DFT results

| Crystal | Symmetry | Case | Theory | Result |
|---|---|---|---|---|
| Ba2PbUO6 | P21/c | N on O's site | the study of a defect (r2SCAN, against HSE06's band edges) | ΔE_f of the defect at midgap under optimal growth conditions for its formation 2.72 eV |
| orthorhombic BaTm2O4 | Pnma, no. 62 | H_i center | the study of a defect (r2SCAN, against HSE06's band edges) | ΔE_f of the defect at midgap under optimal growth conditions for its formation 0.70 eV |
| tetragonal silicon diselenide | I-42d, no. 122 | As_Se center | the study of a defect (r2SCAN, against HSE06's band edges) | ΔE_f of the defect at midgap under optimal growth conditions for its formation 0.99 eV |
| tetragonal Cd4SeS3 | I4/mmm, no. 139 | Cl_S center | the study of a defect (r2SCAN, against HSE06's band edges) | ΔE_f of the defect at midgap under optimal growth conditions for its formation -1.06 eV |
| cubic La2Pt2O7 | Fd-3m, no. 227 | Ca_La center | the study of a defect (r2SCAN, against HSE06's band edges) | ΔE_f of the defect at midgap under optimal growth conditions for its formation -0.11 eV |
| tetragonal AgCu4I5 | I-4, no. 82 | H_i center | the study of a defect (r2SCAN, against HSE06's band edges) | ΔE_f of the defect at midgap under optimal growth conditions for its formation 1.32 eV |
| monoclinic WAs2S2 | Pc, no. 7 | H_i center | the study of a defect (r2SCAN+rVV10, against HSE06's band edges) | ΔE_f of the defect at midgap under optimal growth conditions for its formation 1.65 eV |
| CaSc2TeO7 | Cmcm | interstitial Ar | the study of a defect (r2SCAN, against HSE06's band edges) | ΔE_f of the defect at midgap under optimal growth conditions for its formation 5.99 eV; midgap interstitial formation energy E_form relative to the elemental phase 5.99 eV |
| orthorhombic ZnBe2Te3 | Cmc21, no. 36 | Sb_Te center | the study of a defect (r2SCAN+rVV10, against HSE06's band edges, with one trapped carrier's self-interaction removed) | ΔE_f of the defect at midgap under optimal growth conditions for its formation 0.08 eV |
| WMoSe2S2 | P-6m2 | interstitial H | the study of a defect (r2SCAN+rVV10, against HSE06's band edges) | ΔE_f of the defect at midgap under optimal growth conditions for its formation 1.15 eV |
| B4As3S4 | P-3 | P on S's site | the study of a defect (r2SCAN+rVV10, against HSE06's band edges) | ΔE_f of the defect at midgap under optimal growth conditions for its formation 1.01 eV |
| DyZnAsO | P4/nmm | interstitial H | the study of a defect (r2SCAN, against HSE06's band edges) | ΔE_f of the defect at midgap under optimal growth conditions for its formation 1.80 eV |
| rhombohedral YAuO2 | R-3m, no. 166 | Sr_Y center | the study of a defect (r2SCAN, against HSE06's band edges, with one trapped carrier's self-interaction removed) | ΔE_f of the defect at midgap under optimal growth conditions for its formation -0.25 eV |
| monoclinic YCu2ScTeSe3 | Pm, no. 6 | H_i center | the study of a defect (r2SCAN, against HSE06's band edges) | ΔE_f of the defect at midgap under optimal growth conditions for its formation 1.71 eV |
| Cs2Cd3TeS3 | Pna21 | Li on Cd's site | the study of a defect (r2SCAN+rVV10, against HSE06's band edges) | ΔE_f of the defect at midgap under optimal growth conditions for its formation 0.43 eV |
| BeAl2SiN4 | I-4 | interstitial Cl | the study of a defect (r2SCAN, against HSE06's band edges, with one trapped carrier's self-interaction removed) | ΔE_f of the defect at midgap under optimal growth conditions for its formation 8.49 eV; E_f(Cl_i) at E_F = E_VBM + E_g/2 with μ_Cl at its elemental value 6.86 eV |